## Si(100)-(2×1), with one H on each dimer atom, band of the symmetric C-H stretch of CH3 bonded to O (2 modes per cell) at the reacting site after the step Si-H* + SiPh(OMe)3 → Si-SiPh(OMe)2* + MeOH, 1.2 nm² cell
r2SCAN+rVV10 results
remark: the product may have lower forms
harmonic vibrational frequency of the band's lowest mode: 2965 cm⁻¹
harmonic wavenumber of the highest mode in the band: 2989 cm⁻¹
harmonic infrared absorption frequency for surface-normal polarisation: 2981 cm⁻¹
infrared absorption wavenumber (harmonic approx., in-plane field): 2971 cm⁻¹